Computed values

[r2SCAN] titanium disilicide (Cmcm), bound O–vacancy pair, with the vacancy on the Si site,, most stable of the nonequivalent Si vacancy sites, O with 1 Si and 2 Ti neighbors (remark: not checked against measurements): interstitial O–vacancy binding energy without zero-point correction (positive = attractive) = 1.19 eV, Eb of interstitial O to the vacancy (with ZPE, Eb > 0 for attraction) = 1.21 eV
[r2SCAN+rVV10] proton bound to oxygen at the 180-degree domain wall on (010) in polar orthorhombic (Pca21) ZrO2, tetragonal order retained and polar layers in registry across the DW, defect charge +1, site (0.25, 0.75, 0.25) of the nonpolar reference cell, O site coordination 3, 1 defect/54 Å² of DW (remark: not checked against measurements; the proton changes its anion as the wall passes; uncorrected for its images' field, which can attract the wall): absolute value of the defect energy difference between the two domains = 0.008 eV